When gaseous Li(Me-amd) (name: (N,N'-dimethylacetamidinato)lithium) is calculated with binary-encounter-Bethe (BEB) theory on G0W0 levels//ωB97X-D3(BJ) (remark: not checked against measurements), the total electron ionization cross section at 8 eV is 0.245 Å², the total electron ionization cross section at 10 eV is 0.875 Å², the total electron ionization cross section at 12 eV is 1.93 Å², the total electron ionization cross section at 15 eV is 3.91 Å², the total electron ionization cross section at 20 eV is 8.06 Å² and the total electron ionization cross section at 30 eV is 13.7 Å². When gaseous Ti(NMe2)2(OH) (name: bis(dimethylamido)(hydroxo)titanium) is calculated with binary-encounter-Bethe (BEB) theory on Hartree-Fock orbitals with an ωB97M-V threshold (remark: not checked against measurements), the total electron ionization cross section at 8 eV is 0.157 Å², the total electron ionization cross section at 10 eV is 0.573 Å² and the total electron ionization cross section at 12 eV is 1.31 Å². When gaseous SnH2(iPr) (name: dihydrido(isopropyl)tin) is calculated with binary-encounter-Bethe (BEB) theory on G0W0 levels//ωB97X-D3(BJ) (remark: not checked against measurements), the total electron ionization cross section at 8 eV is 0.0171 Å², the total electron ionization cross section at 10 eV is 0.414 Å², the total electron ionization cross section at 12 eV is 1.17 Å², the total electron ionization cross section at 15 eV is 2.99 Å², the total electron ionization cross section at 20 eV is 6.51 Å² and the total electron ionization cross section at 30 eV is 11.1 Å². We ran binary-encounter-Bethe (BEB) theory on Hartree-Fock orbitals with an ωB97M-V threshold on gaseous Cu(acac)(OH2) (name: (acetylacetonato)(aqua)copper) (remark: not checked against measurements; its ionization threshold is unsure) and found that its total electron ionization cross section at 8 eV is 0.0446 Å², its total electron ionization cross section at 10 eV is 0.478 Å² and its total electron ionization cross section at 12 eV is 0.994 Å². When gaseous Mo(CNMe) (name: (methyl isocyanide)molybdenum) is calculated with binary-encounter-Bethe (BEB) theory on G0W0 levels//ωB97X-D3(BJ) (remark: not checked against measurements; a ground state's spin is unsure), the total electron ionization cross section at 8 eV is 0.513 Å², the total electron ionization cross section at 10 eV is 1.91 Å², the total electron ionization cross section at 12 eV is 3.30 Å², the total electron ionization cross section at 15 eV is 5.40 Å², the total electron ionization cross section at 20 eV is 8.61 Å² and the total electron ionization cross section at 30 eV is 12.4 Å². We ran binary-encounter-Bethe (BEB) theory on Hartree-Fock orbitals with an ωB97M-V threshold on gaseous SeMePh (name: methyl(phenyl)selenium) (remark: not checked against measurements) and found that its total electron ionization cross section at 8 eV is 0.0631 Å², its total electron ionization cross section at 10 eV is 0.777 Å², its total electron ionization cross section at 12 eV is 1.93 Å², its total electron ionization cross section at 15 eV is 4.06 Å², its total electron ionization cross section at 20 eV is 8.12 Å² and its total electron ionization cross section at 30 eV is 14.0 Å². We ran binary-encounter-Bethe (BEB) theory on Hartree-Fock orbitals with an ωB97M-V threshold on gaseous Ti(NMe2)(OH)2 (name: (dimethylamido)dihydroxotitanium) (remark: not checked against measurements) and found that its total electron ionization cross section at 8 eV is 0.0880 Å², its total electron ionization cross section at 10 eV is 0.366 Å² and its total electron ionization cross section at 12 eV is 0.792 Å². We ran binary-encounter-Bethe (BEB) theory on Hartree-Fock orbitals with an ωB97M-V threshold on gaseous Mn(EtCp)2 (name: bis(ethylcyclopentadienyl)manganese) (remark: not checked against measurements; its ionization threshold is unsure; a ground state's spin is unsure) and found that its total electron ionization cross section at 8 eV is 0.251 Å², its total electron ionization cross section at 10 eV is 1.19 Å² and its total electron ionization cross section at 12 eV is 2.77 Å². When gaseous Ga(NH3) (name: amminegallium) is calculated with binary-encounter-Bethe (BEB) theory on G0W0 levels//ωB97X-D3(BJ) (remark: not checked against measurements), the total electron ionization cross section at 8 eV is 1.75 Å², the total electron ionization cross section at 10 eV is 2.57 Å², the total electron ionization cross section at 12 eV is 3.40 Å², the total electron ionization cross section at 15 eV is 4.42 Å², the total electron ionization cross section at 20 eV is 5.74 Å² and the total electron ionization cross section at 30 eV is 7.33 Å². We ran binary-encounter-Bethe (BEB) theory on G0W0 levels//ωB97X-D3(BJ) on gaseous TaO(OMe)2 (name: dimethoxooxotantalum) (remark: not checked against measurements) and found that its total electron ionization cross section at 8 eV is 0.0307 Å², its total electron ionization cross section at 10 eV is 0.296 Å², its total electron ionization cross section at 12 eV is 0.812 Å², its total electron ionization cross section at 15 eV is 2.52 Å², its total electron ionization cross section at 20 eV is 5.81 Å² and its total electron ionization cross section at 30 eV is 10.6 Å². When gaseous Os(OH)3 (name: trihydroxoosmium) is calculated with binary-encounter-Bethe (BEB) theory on G0W0 levels//ωB97X-D3(BJ) (remark: not checked against measurements), the total electron ionization cross section at 8 eV is 0.00935 Å², the total electron ionization cross section at 10 eV is 0.625 Å², the total electron ionization cross section at 12 eV is 1.34 Å², the total electron ionization cross section at 15 eV is 2.76 Å², the total electron ionization cross section at 20 eV is 5.36 Å² and the total electron ionization cross section at 30 eV is 8.97 Å². We ran binary-encounter-Bethe (BEB) theory on G0W0 levels//ωB97X-D3(BJ) on gaseous SiH2(NH2) (name: amidodihydridosilicon) (remark: not checked against measurements) and found that its total electron ionization cross section at 8 eV is 0.0314 Å², its total electron ionization cross section at 10 eV is 0.346 Å², its total electron ionization cross section at 12 eV is 0.714 Å², its total electron ionization cross section at 15 eV is 1.67 Å², its total electron ionization cross section at 20 eV is 3.34 Å² and its total electron ionization cross section at 30 eV is 5.58 Å². We ran binary-encounter-Bethe (BEB) theory on G0W0 levels//ωB97X-D3(BJ) on gaseous Mo(MeCp)(CO)2(NO) (name: dicarbonyl(methylcyclopentadienyl)(nitrosyl)molybdenum) (remark: not checked against measurements) and found that its total electron ionization cross section at 8 eV is 0.0593 Å², its total electron ionization cross section at 10 eV is 1.06 Å², its total electron ionization cross section at 12 eV is 2.56 Å², its total electron ionization cross section at 15 eV is 4.96 Å², its total electron ionization cross section at 20 eV is 10.9 Å² and its total electron ionization cross section at 30 eV is 19.9 Å². When gaseous TaF2(NH2) (name: amidodifluorotantalum) is calculated with binary-encounter-Bethe (BEB) theory on G0W0 levels//ωB97X-D3(BJ) (remark: not checked against measurements), the total electron ionization cross section at 8 eV is 0.409 Å², the total electron ionization cross section at 10 eV is 1.11 Å², the total electron ionization cross section at 12 eV is 1.75 Å², the total electron ionization cross section at 15 eV is 2.67 Å², the total electron ionization cross section at 20 eV is 4.57 Å² and the total electron ionization cross section at 30 eV is 7.34 Å². When gaseous CoCp(CO)(NH3) (name: ammine(carbonyl)(cyclopentadienyl)cobalt) is calculated with binary-encounter-Bethe (BEB) theory on Hartree-Fock orbitals with an ωB97M-V threshold (remark: not checked against measurements; a ground state's spin is unsure), the total electron ionization cross section at 8 eV is 0.516 Å², the total electron ionization cross section at 10 eV is 1.46 Å², the total electron ionization cross section at 12 eV is 2.46 Å² and the total electron ionization cross section at 15 eV is 3.96 Å². We ran binary-encounter-Bethe (BEB) theory on Hartree-Fock orbitals with an ωB97M-V threshold on gaseous YH(NEtMe)2 (name: bis(ethylmethylamido)hydridoyttrium) (remark: not checked against measurements) and found that its total electron ionization cross section at 8 eV is 0.0694 Å², its total electron ionization cross section at 10 eV is 0.774 Å², its total electron ionization cross section at 12 eV is 2.01 Å², its total electron ionization cross section at 15 eV is 4.48 Å², its total electron ionization cross section at 20 eV is 9.97 Å² and its total electron ionization cross section at 30 eV is 17.9 Å².